DFT results

SCAN+rVV10 gives In3P2As (I-4m2) (remark: doubtful: it includes the strain energy of another functional's geometry) an energy per atom referenced to the P4̄m2-ordered phase with 44% unlike pairs of 0.069 meV/atom.